DFT results

* one Pt-for-Si substitution 0.4 Å deep in ZrSi2(021) with Si termination, cell axes ordered c < a < b, Pt displaced from the lattice site after relaxation: rev-vdW-DF2 distance from Pt to the nearest Zr 2.92 Å